Computed values

- ScNiSn (Pnma, No. 62): DFT (r2SCAN) mean Sc on-site force constant 91 N/m, mean Ni on-site force constant 103 N/m, mean Sn on-site force constant 167 N/m
- Ag3(SO4)F (P-43m, No. 215), p-type transport: HSE06 + SOC (S²σ/τ)_max at T = 300 K 13 ×10¹⁰ W/(m K² s), (S²σ/τ)_max at T = 600 K 37 ×10¹⁰ W/(m K² s), (S²σ/τ)_max at T = 900 K 56 ×10¹⁰ W/(m K² s)
- VO(PO4) (P4/n), at 300 K: r2SCAN+rVV10 κL along a in a single 100 nm grain 9.0 W/m·K, grain-interior phonon thermal conductivity parallel to b at 100 nm grain size 9.0 W/m·K, single-grain lattice thermal conductivity κl (c axis, 100 nm grain) 2.5 W/m·K
- ZnCo3F8 (C222, No. 21): r2SCAN+U and HSE06 (remark: signs depend on the cell's orientation) e14 0.03 C m⁻², e25 0.03 C m⁻², e36 0.02 C m⁻²
- wurtzite CdTe (P63mc, No. 186): HSE06 + SOC intrinsic electron or hole concentration at 900 K 4.2e+15 per cm³
- calcium-ferrite-type CaGa2O4, evaluated at temperature T = 600 K: DFT (r2SCAN) frequency at 50% cumulative lattice thermal conductivity 99 cm^-1, frequency at 90% cumulative lattice thermal conductivity 258 cm^-1
- Ca(AsF6)F (P-1): DFT (r2SCAN) maximum polar LO phonon wavenumber 784 cm^-1
- RbLuS2 (R-3m, No. 166), p-type transport: r2SCAN + SOC (S²σ/τ)_max at T = 300 K 8.6 ×10¹⁰ W/(m K² s), (S²σ/τ)_max at T = 600 K 21 ×10¹⁰ W/(m K² s), (S²σ/τ)_max at T = 900 K 36 ×10¹⁰ W/(m K² s)
- CsAsOF4 (P21/c, No. 14), evaluated at temperature T = 300 K: DFT (r2SCAN) phonon frequency below which 50% of the heat is carried for a grain size of 100 nm 31 cm^-1, phonon frequency below which 90% of the heat is carried for a grain size of 100 nm 371 cm^-1
- Li6Si2O7 (P-421m, No. 113): DFT (r2SCAN) largest electro-optic tensor element rij 0.11 pm/V, maximum electro-optic figure of merit n³r 0.45 pm/V, maximum electro-optic figure of merit n³r/ε (ε along the field) 0.06 pm/V
- BaFeF5 (P21/c, No. 14): r2SCAN+U and HSE06 ε∞ 2.35, ionic part of the relative permittivity 5.88, RI 1.53, double refraction 0.042, sub-gap reflectivity R 0.044, electronic polarizability volume 7.94 Å³ per formula unit
- Sb2TeS2 (R3m, No. 160): r2SCAN+rVV10 formation energy per atom -0.21 eV atom⁻¹